r2SCAN+DMFT at 600 K, paramagnetic predicts that B1 O3 W1 (space group R-3c, no. 167) (double counting: following, kelvin: 600) has a paramagnet's largest lasting local moment along one axis by DMFT of 2.83 μB and a largest instantaneous local moment along one axis by DMFT of 2.96 μB.